Computed values

HISS predicts that the (001) surface of TiNi4P2 [P4_2/mnm, no. 136] (t_film = 3.5 Å) has a vacuum work function of 4.98 eV.

PBEsol predicts that the (100) surface of Hf2PdGe2 [P4/mbm] (13.1 Å film) has a vacuum work function of 3.67 eV.

vdW-DF2 predicts that the (11-20) surface of TaW2MoN4 [P-6m2] (7.1 Å film) has a vacuum work function of 4.70 eV.

AM05 gives the (010) surface of Sc2CuGa2 [C2/m] (8.2 Å film) a vacuum work function of 3.46 eV.

r2SCAN+SOC gives the (010) surface of IrAg2Zn8 [Immm, no. 71] (t_film = 10.1 Å) a vacuum work function of 4.43 eV.

r2SCAN gives the (010) surface of WGeAs [C2/m] (8.1 Å film) a vacuum work function of 4.86 eV.

PBEsol gives the (110) surface of MgTiAu4 [P4/mmm, no. 123] (t_film = 4.8 Å) a vacuum work function of 4.60 eV.

r2SCAN gives the (10-11) surface of ScHf2Zr4 [R-3m] (8.2 Å film) a vacuum work function of 3.70 eV.

HSE03 gives a (100)-cut slab of Y5P4S (slab thickness ca. 9 Å, Miller indices {310} in the underlying cubic lattice, In substitution at the outermost Y positions) (remark: doubtful) a vacuum work function of 4.38 eV.

r2SCAN predicts that a (0001)-cut slab of Mg4IrCu2 (approximately 14 Å thick, indexed in the ordered unit cell, with Cd on the outermost Mg sites) has a vacuum work function of 4.00 eV.

HSE06 predicts that the (100) surface of TiWO3 [C2/m, no. 12] (t_film = 10.4 Å) has a vacuum work function of 3.77 eV.

HSE06 predicts that a (100) film of Hf5In2 (about 13 Å thick ({211} on the underlying cubic axes)) has a vacuum work function of 3.68 eV.

r2SCAN+SOC predicts that a nanosheet of Cu2TiTe3 [P2_1/m, no. 11] (layer count 2) has a vacuum work function of 4.46 eV.

BEEF-vdW predicts that the (110) surface of MgNb2Rh3 [P4/mmm, no. 123] (t_film = 4.1 Å) has a vacuum work function of 4.24 eV.

mBEEF gives the (100) surface of Zr8Au [I4/mmm, no. 139] (t_film = 9.5 Å) a vacuum work function of 3.38 eV.

PBEsol gives a (10-11) film of Zn4Al (about 10 Å thick ({733} on the underlying cubic axes)) a vacuum work function of 4.23 eV.

r2SCAN+D3(BJ) gives a nanosheet of AsSeCl [P3m1, no. 156] (layer count 3) (remark: doubtful) a vacuum work function of 4.01 eV.

r2SCAN gives the (110) surface of ordered Hf0.5Zr0.5Si [P4/mmm, no. 123] (t_film = 5.3 Å) a vacuum work function of 4.59 eV.

BEEF-vdW gives the (100) surface of CsCuF3 [I4/mcm, no. 140] (t_film = 12.9 Å) a vacuum work function of 6.03 eV.

PBEsol gives the (100) surface of NiSn4 [P4/nbm] (9.4 Å film) a vacuum work function of 4.29 eV.

HSE06 predicts that the (100) surface of LaRh2B2N [I4/mmm, no. 139] (t_film = 9.7 Å) (remark: doubtful: this k-mesh is coarse for a metal) has a vacuum work function of 3.79 eV.

vdW-DF3-opt2 gives a nanosheet of ordered HfSe0.5Te1.5 [Pm, no. 6] (layer count 2) a vacuum work function of 5.00 eV.

MS0 gives the (110) surface of ScTiO [P4/nmm, no. 129] (t_film = 8.9 Å) a vacuum work function of 3.09 eV.

HSE06 predicts that the (100) surface of TiPd2Sn [I4/mmm] (6.4 Å film) has a vacuum work function of 4.35 eV.

LDA predicts that the (11-20) surface of ZrNiAuAl [P-3m1, no. 164] (t_film = 10.6 Å) has a vacuum work function of 4.32 eV.

r2SCAN predicts that the (11-20) surface of Cr4AuGeC2 [P-6m2, no. 187] (t_film = 7.2 Å) (remark: doubtful) has a vacuum work function of 4.47 eV.

LDA predicts that the (110) surface of HfFeB4 [Cmmm, no. 65] (t_film = 11.1 Å) has a vacuum work function of 5.56 eV.

PBEsol gives the (100) surface of TaCo3 [I4/mmm, no. 139] (t_film = 5.4 Å) a vacuum work function of 4.65 eV.

LDA predicts that the (10-10) surface of Hf2NiAsP [P6_3/mmc, no. 194] (t_film = 13.0 Å) has a vacuum work function of 3.90 eV.

PBEsol gives the (101) surface of TaSn2 [I4/mcm, no. 140] (t_film = 10.8 Å) a vacuum work function of 4.36 eV.

PBEsol gives the (100) surface of ScCuB [Cmcm, no. 63] (t_film = 6.8 Å) a vacuum work function of 4.01 eV.

HSE06 predicts that the (010) surface of SrLaO4 [Cm, no. 8] (t_film = 10.1 Å) has a vacuum work function of 4.86 eV.